DFT results

When tetragonal Zn2SiO4 (100) in I-42m, tetragonal (9.4 Å thick layer) is calculated with DFT (r2SCAN), the ionization potential is 8.03 eV.
When a two-dimensional structure of ordered Sn0.5Ge0.5Se is calculated with rVV10, the ionization potential is 4.31 eV.
When monoclinic SnGe4Si (010) in Cm, monoclinic (H-passivated thin film, t = 8.2 Å) is calculated with r2SCAN+D3(BJ), the ionization potential is 4.60 eV.
When a two-dimensional structure of triclinic InSe3 in P1, triclinic (N = 2 layers) is calculated with HISS (remark: doubtful), the ionization potential is 5.75 eV.